First-principles data

According to MACE-MPA-0 (machine-learned potential), a (110) slab of Ba-Ag compound Ba5Ag [P4/mmm, tetragonal] (d_slab = 8.8 Å) has a surface energy γ of 0.3 J/m^2.
According to HSE06, AgZn2GaO4 (silver zinc gallium oxide) [I-42m, tetragonal] has an a-axis length of 4.836 angstrom, a unit-cell edge length c of 8.698 angstrom, a mass density of 6.078 g/cm3, a mean nearest-neighbour distance of 1.945 angstrom and a minimum distance between any two atoms of 1.850 angstrom.
At the PBEsol level, Ti2NbN3 (titanium niobium nitride) [Immm, orthorhombic] (biaxially strained by -2% in the (010) plane) shows a N(E) within ~0.4 eV of E_F of 0.405 states/eV per atom.
According to r2SCAN, GdLa3O (gadolinium lanthanum oxide) [Cmmm, orthorhombic] has a N(E) within ~0.4 eV of E_F of 0.876 states/eV per atom and a maximum spin magnetic moment on a single atom of 8.021 μ_B.
According to HSE06, a (101) slab of Cu2ZnBr4 (copper zinc bromide) [I-42m, tetragonal] (d_slab = 10.0 Å) has an E_vac − E_CBM of 3.3 eV.
At the r2SCAN level, an Al_Si center in Ni7Si (nickel silicide) [Fm-3m, cubic] (site fraction 1/4) (remark: doubtful) shows a substitution energy E_sub of 0.0 eV.
According to r2SCAN, Y3ScAl4O12 (yttrium scandium aluminum oxide) [Pm, monoclinic] has a ΔH_f of -3.6 eV atom⁻¹.
According to HSE06, a (110) slab of CsIO3 [Pmn21, orthorhombic] (d_slab = 15.0 Å) has an E_vac − E_CBM of 1.9 eV.